First-principles data

Calculations on a single In adatom at an A step (with a square microfacet) of Rh(111) with transition-state theory on PBEsol (remark: the same calculation in r2SCAN+rVV10 missed its lab check on barriers; only a scale, as the barrier is under 3 kT) yield a rate per path of hopping on the terrace (100 °C) of 9.5e+10 s⁻¹, a rate per path of hopping on the terrace (250 °C) of 2e+11 s⁻¹ and a rate per path of hopping on the terrace (400 °C) of 3e+11 s⁻¹.

Calculations on a single Mn adatom at an A step (with a square microfacet) of Re(0001) with transition-state theory on PBEsol with r2SCAN+rVV10's prefactor (remark: the same calculation in r2SCAN+rVV10 missed its lab check on barriers; functionals disagree on its spin; only a scale, as the barrier is under 3 kT) yield a rate per path of hopping on the terrace (25 °C) of 4.1e+11 s⁻¹, a rate per path of hopping on the terrace (100 °C) of 5.2e+11 s⁻¹, a rate per path of hopping on the terrace (250 °C) of 7e+11 s⁻¹ and a rate per path of hopping on the terrace (400 °C) of 8.2e+11 s⁻¹.